Computed values

Calculations on the etch step F(g) → F (on the site's own Ge), with none of the surface's bonds parted (the first reaction of F• near the Ge-Ge back bond of (*Ge)3GeCl) on Ge(111), with one Cl on each top Ge atom (1.25 nm² cell) with r²SCAN+rVV10 (remark: a state is metallic, and so sensitive to the k-mesh; the etchant has already bound at the start; the saddle may be that of another motion) yield a Ge-F distance at the transition state (a bond that the reaction forms) of 2.09 Å. Calculations on (100)-oriented t-ZrO$_2$ (P42/nmc) between two ruthenium (0001) electrodes shorted together (8 cation planes thick, clamped to the polar phase's lattice, pseudocubic indices, fourfold axis in the plane along the polar phase's long axis, hcp Ru strained to fit the film, abrupt single-domain model, planes counted from an interface, mean of both sides) with r²SCAN+rVV10 (remark: not checked against measurements; the electrode is strained by up to 5.5%; the film's middle turned polar) yield a mean QTAIM charge of the cations in cation plane 1 of 2.50 e, a mean QTAIM charge of the cations in cation plane 2 of 2.68 e, a mean QTAIM charge of the cations in cation plane 3 of 2.68 e and a mean QTAIM charge of the cations in cation plane 4 of 2.68 e. Calculations on initially bare Pd(111), after adsorbing 15.3 F per nm² (0.79 nm² cell) with r²SCAN+rVV10 (remark: a rebuilt layer, which a real surface needn't reach; from a provisional projection; its electronic state is in doubt; r2SCAN+rVV10's magnetism here may be an artefact) yield a pre-modification mean ICOHP of the Pd-Pd back bonds that survive, at surface Pd that becomes bonded to 1 added F of -0.89 eV and a mean ICOHP of the intact Pd–Pd back bonds after modification, for surface Pd bonded to 1 added F of -0.88 eV. Calculations on interstitial N in monoclinic ZrO2 (space group P21/c) (net spin 0 μB at charge +3 and 1 μB at charge +2) with DD-r²SCAN + one-dimensional multiphonon theory with HSE06 coupling (remark: the host also self-traps holes; the repulsion is overstated; such values missed their lab check badly, and real capture can be far faster) yield a σ$_p$ (direct multiphonon, 300 K, q = +2) of 9.5e-20 cm². Calculations on a Ni atom (in C10H9Ni; bonded to 4 C, and to 4 Mo of the surface) of reacted NiCp2 (split into C10H9Ni (on Mo) and H (on Mo)) on bare Mo(110) (coverage 0.89 per nm²) with RPBE ΔSCF on r²SCAN+rVV10 geometries (remark: its lab check passed, but had no case like this; its calibration, in a metal, may not carry over; other products may be lower; less sure for a transition metal in a compound) yield an E$_B$(Ni 2p3/2) (E$_F$ = 0, calibrated to one experimental line) of 853.21 eV. With transition-state theory on r²SCAN+rVV10, we obtain for the reaction Si-Si + CH3OH → Si-OCH3 + H-Si of one molecule with one Si-Si bond in hydrogenated amorphous silicon carbide (SiC:H) with 42% H (modelled as Si40C44H60) (at one 2.4 Å bond picked for a low transition state and for a low product, with the attacked Si bonded to 3 C and 1 Si, and the leaving Si to 3 C and 1 Si at angles of 96°, 101° and 118° to the bond) (remark: not checked against measurements; the glass is a bond-switching model; no tunnelling or back reaction) a base-10 logarithm of the ZPE-inclusive rate prefactor in s⁻¹ at 900 °C of 12.8. With ωB97M-V/SMD//B3LYP-D4, we obtain for the first intermediate in the aqueous cleavage of the Zr-O bond of Zr(OH)$_3$-OZr(OH)$_3$ (a cluster model of ZrO$_2$) by F⁻ (2 further explicit waters, etchant at 1 mol/L, a path on which the metal first binds the new group; at this point: with the bond whole and a new group other than water on the metal) a WBI(Zr–O_leaving) of 0.79, an intrinsic atomic orbital (IAO) charge on the Zr center of 1.71 e, a q$_{IAO}$(leaving O) of -0.87 e and a Zr-F Wiberg bond order (new bond) of 0.64. Calculations on an O atom (of a hydroxyl; neighbours Zn at 2.04 Å (which has 6 O), Zn at 2.06 Å (4 O), In at 2.24 Å (6 O); H at 0.975 Å; 0.98 Å from the defect) at interstitial H (charge +1; as a hydroxyl; nearest metals Zn at 2.4 Å, Zn at 2.5 Å, Ga at 2.6 Å, In at 2.8 Å and Zn at 2.8 Å) in a-InGaZnO$_4$ obtained at a quenching rate of 270 K ps⁻¹ with r²SCAN with a full core hole (remark: such values missed their lab check; a learned potential made the glass; includes a lasting rearrangement of the glass) yield an O K-edge absorption onset shift relative to the same atom without the defect of 1.94 eV and an O K-edge absorption centroid shift relative to the same atom without the defect of 0.88 eV.